LAK on r2SCAN geometries predicts that a Zn atom (bonded to 5 O; to 4 O without the defect; 3.56 Å from the defect) at interstitial H (charge -1; as H on metal; nearest metals Zn at 1.6 Å, Zn at 1.7 Å, Ga at 3.3 Å, Zn at 3.4 Å and Zn at 3.5 Å) in amorphous gallium zinc oxide with an atomic Ga:Zn ratio of 1:5 (remark: such values missed their lab check; a learned potential made the glass; usually not the lowest form at this charge; includes a lasting rearrangement of the glass) has a quadrupole coupling C_Q of ⁶⁷Zn of 16.0 MHz.
DFT-r2SCAN predicts that a Zn atom (bonded to 4 O; 3.63 Å from the defect) at an O vacancy holding one H (charge +1; as H on metal; the missing O was bonded to 4 Zn; nearest metals Zn at 1.8 Å, Zn at 2.1 Å, Zn at 2.7 Å, Zn at 2.8 Å and Ga at 3.5 Å) in a-InGaZnO (In:Ga:Zn = 1:3:6) (remark: such values missed their lab check; a learned potential made the glass) has a quadrupole coupling C_Q of ⁶⁷Zn of 27.8 MHz and a field-gradient asymmetry η of 0.46.